Calculated properties

BaMgVF6 [P-31c, No. 163] / r2SCAN+U / highest phonon frequency: 525 cm-1 / mean phonon frequency: 260 cm-1 / Debye temperature of the mean phonon frequency: 498 K / widest phonon gap: 25 cm-1 / zero point energy: 48.3 meV/atom / isochoric specific heat at 298 K: 0.589 J/(g K)
AuSn [P21/m, No. 11] / r2SCAN / highest phonon frequency: 138 cm-1 / mean phonon frequency: 80 cm-1 / Debye temperature of the mean phonon frequency: 154 K / widest phonon gap: 0 cm-1 / zero point energy: 14.9 meV/atom / isochoric specific heat at 298 K: 0.156 J/(g K)
Ni2MnGa [I4/mmm] / r2SCAN / highest phonon frequency: 289 cm-1 / mean phonon frequency: 192 cm-1 / Debye temperature of the mean phonon frequency: 368 K / widest phonon gap: 0 cm-1 / zero point energy: 35.6 meV/atom / isochoric specific heat at 298 K: 0.382 J/(g K)
SrHfGeO5 [C2/c] / r2SCAN / highest phonon frequency: 872 cm-1 / mean phonon frequency: 352 cm-1 / Debye temperature of the mean phonon frequency: 676 K / widest phonon gap: 51 cm-1 / zero point energy: 65.5 meV/atom / isochoric specific heat at 298 K: 0.365 J/(g K)